Calculated properties

- hexagonal La2O3, Zr-for-La substitution complexed with an Y-for-La substitution (Zr_La–Y_La), charge 0, spin 1/2, about Cs symmetry, nucleus: La with 7 O at 2.34 to 2.77 Å, 6.46 Å from the atom with the most spin, mean of 2 alike: PBEsol on HSE06 geometries (remark: this charge is never the stable one; the isotropic part lacks core polarization) A_iso(¹³⁹La) 16.8 MHz, lanthanum-139 axial hyperfine parameter b (with A∥ = a + 2b) -0.32 MHz